Formula & Symmetry & System & Method & Remark & Result \\
\hline
Cs$_2$NaCaF$_6$ & Fm$\bar{3}$m & at 6 GPa & HSE06 & - & electronic DOS in a window of about ±0.2 eV centered on the Fermi energy 1.435 states/eV per atom \\
Sc$_3$Pt$_2$In & P4/mmm & - & HSE06 & - & calculated band-gap energy 0.00 eV \\
ZrTiSnS$_6$ & P3m1 & - & rVV10 & without LO-TO splitting & highest phonon wavenumber at q = 0 (without LO–TO splitting) 348 cm-1 \\
C$_3$Si$_5$Ge$_8$ & R3m & - & LDA & - & calculated band-gap energy 0.00 eV \\